In$_{3}$BAs$_{4}$ in Pmm2, No. 25
functional: MACE-MPA-0 (machine-learned potential)
remark: without LO-TO splitting
top zone-centre optical mode: 442 1/cm

double perovskite BiLuBa$_{2}$O$_{6}$
functional: OFR2
heat of formation: -2.6 eV atom⁻¹

KTaO3 in Pm-3m
functional: PBEsol
highest Gamma-point phonon wavenumber of the calculated cell: 917.0 1/cm

YSc2AlN4 in Pm
functional: RS-DDH
calculated energy band gap: 2.9 eV

AgNa$_{3}$Br$_{3}$I in Cm, No. 8
functional: PBEsol
min. optical phonon freq. at Γ (imag. as negative): 29.12 1/cm
mean high-frequency relative permittivity: 2.863
orientationally averaged refractive index in the long-wavelength limit: 1.692

ε-Ti2N in P42/mnm, -0.75% uniaxial strain along [110]
functional: PET-OMat-S (machine-learned potential)
energy relative to the unstrained structure: 0.776 meV per atom
applied uniaxial stress (σ > 0 for tension): -2.786 GPa

GaIn$_{2}$Fe$_{6}$Ti$_{3}$ in Immm, No. 71
functional: PET-OMat-S (machine-learned potential)
G$_{H}$: 75.38 GPa
VRH-averaged elastic modulus E: 189.8 GPa
highest Gamma-point phonon wavenumber of the calculated cell: 259.5 1/cm
ΔE$_{mix}$ vs. Fm$\bar{3}$m TiFe$_{2}$In and Fm$\bar{3}$m TiFe$_{2}$Ga: 9.682 meV per atom
Poisson's ratio ν$_{H}$ in the Hill approximation: 0.259
v$_{L}$ (polycrystal): 5.401 km s⁻¹

In2MnCuF6 in Fm-3m
functional: PBEsol
net magnetic moment μ: 0.4 μ_B/atom

GaAgMgTe$_{3}$ in Cm, No. 8
functional: HSE06
lattice parameter a: 14.86 Å
b: 4.436 Å
lattice parameter c: 6.452 Å
ρ$_{calc}$: 5.065 g/cm3
avg. NN distance r$_{NN}$: 2.675 Å
β angle of the conventional unit cell: 115.6 degrees

Pb$_{6}$S$_{3}$SeTe$_{2}$ in C2/m, No. 12
functional: HSE06
min. optical phonon freq. at Γ (imag. as negative): -35.04 1/cm

Hg3Sb2BrCl in P1
functional: HSE06+D3(BJ)
calculated energy band gap: 0.3 eV

LiNaKSb in R3m, No. 160
functional: MACE-MPA-0 (machine-learned potential)
bulk modulus B$_{0}$: 15 GPa